{"compound": "MnP-type nickel monosilicide", "space_group": "No. 62", "system": "(100) surface plane, film 10.4 angstroms in thickness", "method": "DFT-PBE", "⟨dNN⟩ [Å]": 2.285, "slab thickness between the outermost nuclei [Å]": 9.455, "min. internuclear distance [Å]": 2.245}
{"compound": "ordered Zr0.5Ti0.5Si", "space_group": "No. 31", "system": "(010) surface plane, film 6.7 angstroms in thickness", "method": "DFT-PBEsol", "⟨dNN⟩ [Å]": 2.481, "slab thickness between the outermost nuclei [Å]": 5.145, "min. internuclear distance [Å]": 2.399}
{"compound": "GaVSb", "space_group": "No. 151", "system": "(0001) surface plane, film 11.6 angstroms in thickness", "method": "DFT-PBEsol", "⟨dNN⟩ [Å]": 2.662, "slab thickness between the outermost nuclei [Å]": 9.892, "min. internuclear distance [Å]": 2.558}
{"compound": "rock-salt zirconium(III) nitride", "space_group": "No. 225", "system": "(001) surface plane, film 13.8 angstroms in thickness", "method": "DFT-PBE", "⟨dNN⟩ [Å]": 2.238, "slab thickness between the outermost nuclei [Å]": 11.58, "min. internuclear distance [Å]": 2.142}
{"compound": "ordered W0.6Mo0.4", "space_group": "No. 12", "system": "(100) surface plane, film 6.5 angstroms in thickness", "method": "DFT-PBE", "⟨dNN⟩ [Å]": 2.617, "slab thickness between the outermost nuclei [Å]": 4.869, "min. internuclear distance [Å]": 2.590}
{"compound": "Cu4TiS4", "space_group": "I-42m", "system": "(001) surface, 15.7 Å film", "method": "DFT-PBEsol", "⟨dNN⟩ [Å]": 2.283, "slab thickness between the outermost nuclei [Å]": 13.25, "min. internuclear distance [Å]": 2.265}
{"compound": "CaSb2 (calcium diantimonide)", "space_group": "No. 63", "system": "(100) surface plane, film 4.6 angstroms in thickness", "method": "DFT-PBEsol", "⟨dNN⟩ [Å]": 2.959, "slab thickness between the outermost nuclei [Å]": 6.178, "min. internuclear distance [Å]": 2.881}
{"compound": "fluorite-type cobalt disilicide", "space_group": "No. 225", "system": "(111) surface plane, film 9.2 angstroms in thickness", "method": "DFT-PBEsol", "⟨dNN⟩ [Å]": 2.285, "slab thickness between the outermost nuclei [Å]": 7.508, "min. internuclear distance [Å]": 2.266}
{"compound": "PdMg", "system": "(110) surface slab, thickness ≈ 9 Å, Al substituted for the outermost Mg", "method": "DFT-PBE", "⟨dNN⟩ [Å]": 2.652, "thickness excluding van der Waals radii [Å]": 6.571, "first-neighbor distance from a substitutional site to the film's host atoms [Å]": 2.617}
{"compound": "ZrGe (zirconium monogermanide)", "system": "(10-10) surface slab, thickness ≈ 10 Å, Al substituted for the outermost Ge", "method": "DFT-PBE", "⟨dNN⟩ [Å]": 2.744, "thickness excluding van der Waals radii [Å]": 8.980, "first-neighbor distance from a substitutional site to the film's host atoms [Å]": 2.870}
{"compound": "ordered Hf0.5Ti0.5O2", "space_group": "No. 31", "system": "(100) surface plane, film 7.8 angstroms in thickness", "method": "DFT-PBEsol", "⟨dNN⟩ [Å]": 1.850, "slab thickness between the outermost nuclei [Å]": 6.231, "min. internuclear distance [Å]": 1.789}
{"compound": "CsRbSiBrI5", "space_group": "Imm2", "system": "(010) surface, 7.9 Å film", "method": "DFT-PBEsol", "⟨dNN⟩ [Å]": 2.841, "slab thickness between the outermost nuclei [Å]": 7.501, "min. internuclear distance [Å]": 2.411}
{"compound": "HfCuGe", "space_group": "I4/mmm", "system": "(001) surface, 20.0 Å film", "method": "DFT-PBEsol", "⟨dNN⟩ [Å]": 2.594, "slab thickness between the outermost nuclei [Å]": 17.51, "min. internuclear distance [Å]": 2.522}
{"compound": "TaWGeSi3", "space_group": "Amm2", "system": "(010) surface, 6.9 Å film", "method": "DFT-PBEsol", "⟨dNN⟩ [Å]": 2.574, "slab thickness between the outermost nuclei [Å]": 4.900, "min. internuclear distance [Å]": 2.516}
{"compound": "LiI", "system": "(001) film, about 15 Å thick, with Ag for the outermost Li", "method": "DFT-PBEsol", "⟨dNN⟩ [Å]": 2.925, "thickness excluding van der Waals radii [Å]": 12.24, "first-neighbor distance from a substitutional site to the film's host atoms [Å]": 2.871}
{"compound": "CdZnTe2", "space_group": "P3m1", "system": "(11-20) surface, 9.0 Å film", "method": "DFT-PBE", "⟨dNN⟩ [Å]": 2.676, "slab thickness between the outermost nuclei [Å]": 7.455, "min. internuclear distance [Å]": 2.600}
{"compound": "ordered Ta0.5Nb0.5P", "space_group": "No. 44", "system": "(100) surface plane, film 8.3 angstroms in thickness", "method": "DFT-PBE", "⟨dNN⟩ [Å]": 2.492, "slab thickness between the outermost nuclei [Å]": 6.727, "min. internuclear distance [Å]": 2.461}
{"compound": "RuAs4", "space_group": "P21/c", "system": "(010) surface, 5.1 Å film", "method": "DFT (r2SCAN)", "⟨dNN⟩ [Å]": 2.415, "slab thickness between the outermost nuclei [Å]": 5.060, "min. internuclear distance [Å]": 2.402}
{"compound": "bcc elemental iron", "space_group": "No. 229", "system": "(110) surface plane, film 9.8 angstroms in thickness", "method": "DFT-PBEsol", "⟨dNN⟩ [Å]": 2.420, "slab thickness between the outermost nuclei [Å]": 7.904, "min. internuclear distance [Å]": 2.419}
{"compound": "Li3Al2GaO6", "space_group": "C2/m", "system": "(010) surface, 12.8 Å film", "method": "DFT-PBEsol", "⟨dNN⟩ [Å]": 1.915, "slab thickness between the outermost nuclei [Å]": 11.48, "min. internuclear distance [Å]": 1.768}
{"compound": "rock-salt tantalum(IV) carbide", "system": "(001) surface plane, film 13.3 angstroms in thickness", "method": "DFT-PBEsol", "⟨dNN⟩ [Å]": 2.167, "slab thickness between the outermost nuclei [Å]": 11.23, "min. internuclear distance [Å]": 2.069}
{"compound": "WSeTe", "space_group": "No. 186", "system": "nanosheet, 3L", "method": "PBE+D3(BJ)", "⟨dNN⟩ [Å]": 2.604, "thickness excluding van der Waals radii [Å]": 16.80, "average interlayer spacing [Å]": 6.641}
{"compound": "vulcanite (cupric telluride)", "system": "nanosheet, 2L", "method": "PBE+D3(BJ)", "⟨dNN⟩ [Å]": 2.591, "thickness excluding van der Waals radii [Å]": 10.79, "average interlayer spacing [Å]": 6.872}
{"compound": "α-cristobalite SiO2", "space_group": "P41212", "system": "(001) surface, 5.3 Å film", "method": "DFT-PBE", "⟨dNN⟩ [Å]": 1.587, "min. internuclear distance [Å]": 1.534}